Simulation summary

Crystal	Space group	System	Functional	Result
MnCu$_3$Al$_6$	P3m1	-	DFT-r2SCAN	lattice constant a 4.108 Å; lattice parameter c 10.06 Å; ρ 4.605 g/cm³; average nearest-neighbor distance 2.479 Å; closest atom–atom distance 2.451 Å
Fr$_2$AgF$_6$	Fm$\bar{3}$m	$\mathrm{Zn_{Ag}}$, sublattice concentration 1/4	DFT-r2SCAN	lattice constant a 9.246 Å; average bond length at the dopant site (6 nearest neighbors) 1.954 Å; relative variation of the volume per atom 0.259 %
Co$_3$Ag	Pmmn	-	DFT-r2SCAN	lattice constant a 4.162 Å; length of lattice vector b 5.203 Å; lattice parameter c 4.649 Å; ρ 9.392 g/cm³; average nearest-neighbor distance 2.459 Å; mean Ag–neighbor distance (12 nearest neighbors) 2.652 Å
baddeleyite-type TaNO	-	$\mathrm{Mg_{Ta}}$, sublattice concentration 1/8	DFT-r2SCAN	lattice constant a 5.049 Å; length of lattice vector b 4.940 Å; lattice parameter c 5.323 Å; average bond length at the dopant site (7 nearest neighbors) 2.118 Å; relative variation of the volume per atom 2.028 %
BaIn$_2$Te$_4$	P4/nbm	-	DFT-r2SCAN	lattice constant a 8.682 Å; lattice parameter c 7.191 Å
InRhF$_6$	R$\bar{3}$	-	DFT-r2SCAN	lattice constant a 5.040 Å; lattice parameter c 14.21 Å
Y2Ru3Ge5	C2/c	In substituting for Ge (4-fold site), 1 in 20	DFT-r2SCAN	lattice constant a 13.74 Å; length of lattice vector b 9.803 Å; lattice parameter c 5.804 Å; average bond length at the dopant site (4 nearest neighbors) 2.670 Å; relative variation of the volume per atom 1.055 %
CaMgAg$_4$	F$\bar{4}$3m	-	DFT-r2SCAN	lattice constant a 7.899 Å
hexagonal tungsten disilicide	-	$\mathrm{Ge_{Si}}$, sublattice concentration 1/18	DFT-r2SCAN	lattice constant a 4.592 Å; lattice parameter c 6.620 Å; average bond length at the dopant site (10 nearest neighbors) 2.645 Å; relative variation of the volume per atom 0.707 %
Hg$_3$Zn$_2$Se$_2$Te$_3$	Cm	-	DFT-r2SCAN	lattice constant a 14.63 Å; length of lattice vector b 4.371 Å; lattice parameter c 10.78 Å; ρ 7.074 g/cm³; average nearest-neighbor distance 2.602 Å; angle between the a and c axes of the conventional cell 119.9 °
Hf5TaFe4	P4/mmm	-	DFT-PBEsol	lattice constant a 3.108 Å; lattice parameter c 16.34 Å; ρ 13.65 g/cm³; average nearest-neighbor distance 2.713 Å; closest atom–atom distance 2.683 Å
Cu3Ga3Se2Te4	C2	Ni substituting for Cu (site 1 of 3), 1 in 6	DFT-r2SCAN	lattice constant a 35.49 Å; length of lattice vector b 5.912 Å; lattice parameter c 5.880 Å; average bond length at the dopant site (4 nearest neighbors) 2.471 Å; relative variation of the volume per atom -0.364 %